1. BaTiP2O8 in P-3m1, #164: r2SCAN+D3(BJ)-ATM calculated smallest valence-to-conduction band gap at the same k-point 2.860 eV